Calculated properties

With PBEsol, we obtain for the (100) surface plane of Ca1 Ge2 Ni1 Si1 [I4mm] (slab thickness = 6.3 Å) a surface energy γ of 1.0 J/m^2.
With PBEsol, we obtain for the (100) surface plane of Ge3 Pt1 Sr1 [I4mm] (slab thickness = 9.0 Å) a surface energy γ of 0.9 J/m^2.
With SCAN+rVV10, we obtain for the (0001) surface plane of F6 Mg1 Mn2 [R3̄] (slab thickness = 10.1 Å) (remark: doubtful: it includes the strain energy of another functional's geometry) a surface energy γ of 0.2 J/m^2.
Calculations on the (11-20) surface of TaV3Ga2C2 [P3m1] (5.9 Å film) with r2SCAN yield a surface energy γ of 2.7 J/m^2.
Calculations on the (110) surface plane of half-Heusler HfRhAs (slab thickness = 12.7 Å) with GAM yield a surface energy γ of 1.4 J/m^2.
With r2SCAN, we obtain for the (101̄0) surface plane of Bi1 In5 [R32] (slab thickness = 6.6 Å) (remark: doubtful: the cells may differ in a second way, such as a distortion that only some of them made, so their differences needn't come from the stated change) a surface energy γ of 0.3 J/m^2.
Calculations on the (10-10) surface of Zr6ZnSb2 [P-62m] (19.8 Å film) with HSE06 (remark: doubtful: it includes the strain energy of another functional's geometry) yield a surface energy γ of 1.8 J/m^2.
Calculations on the (112̄0) surface plane of Cu1 Ga1 Y4 Zn2 [R3̄m] (slab thickness = 9.9 Å) with r2SCAN yield a surface energy γ of 1.1 J/m^2.
With PBEsol, we obtain for the (0001) surface plane of Rh3 Ta1 [P6₃/mmc] (slab thickness = 6.6 Å) a surface energy γ of 2.8 J/m^2.
With HSE03, we obtain for the (110) surface plane of S1 Sb4 Sc5 [I4/mmm] (slab thickness = 11.4 Å) (remark: doubtful: it includes the strain energy of another functional's geometry) a surface energy γ of 0.5 J/m^2.
With PBEsol, we obtain for the (100) surface plane of Mo1 V5 [C2/m] (slab thickness = 11.0 Å) a surface energy γ of 3.1 J/m^2.
With PET-MAD-S 1.6 (machine-learned potential), we obtain for the (10-10) surface of NiCuSb2 [P-3m1] (7.0 Å film) a surface energy γ of 0.7 J/m^2.
With PET-OMAD-S (machine-learned potential), we obtain for the (101̄0) surface plane of Ga2 Rh1 Sr6 [P6̄2m] (slab thickness = 15.3 Å) a surface energy γ of 0.4 J/m^2.
With HSE06, we obtain for the (100) surface plane of In2 O5 Sr2 [C2/m] (slab thickness = 14.4 Å) a surface energy γ of 0.6 J/m^2.
Calculations on the (110) surface plane of Ca1 In4 Ni1 [Cmcm] (slab thickness = 8.5 Å) with r2SCAN yield a surface energy γ of 0.9 J/m^2.
Calculations on the (101̄0) surface plane of C3 Nb1 Ta2 [P3̄m1] (slab thickness = 10.9 Å) with LDA (remark: doubtful: it includes the strain energy of another functional's geometry) yield a surface energy γ of 3.8 J/m^2.
Calculations on the (001) surface plane of Lu1 O3 Sc1 [Pnma] (slab thickness = 10.6 Å) with HSE06 yield a surface energy γ of 1.5 J/m^2.
Calculations on the (11-20) surface of InGa4P2Sb3 [R3m] (4.2 Å film) with MACE-MPA-0 (machine-learned potential) yield a surface energy γ of 0.4 J/m^2.
With sX-LDA, we obtain for the (101̄0) surface plane of La1 Na1 Se2 [R3̄m] (slab thickness = 12.5 Å) (remark: doubtful: it includes the strain energy of another functional's geometry) a surface energy γ of 0.9 J/m^2.
With r2SCAN, we obtain for the (101) surface plane of O1 P1 Rh1 Y1 [P4/nmm] (slab thickness = 10.5 Å) a surface energy γ of 1.1 J/m^2.
Calculations on the (101) surface plane of La3 Zn2 [I4/mmm] (slab thickness = 7.3 Å) with HISS (remark: doubtful: it includes the strain energy of another functional's geometry) yield a surface energy γ of 1.0 J/m^2.
Calculations on the (100) surface of Mo3Al8 [C2/m] (13.5 Å film) with r2SCAN+SOC yield a surface energy γ of 2.5 J/m^2.
With MACE-MPA-0 (machine-learned potential), we obtain for the (112̄0) surface plane of Ge1 Se1 Sn1 Te1 [R3m] (slab thickness = 8.4 Å) a surface energy γ of 0.2 J/m^2.
Calculations on the (010) surface plane of S2 Sb1 Te3 Y6 [C2/m] (slab thickness = 18.5 Å) with PBEsol yield a surface energy γ of 1.1 J/m^2.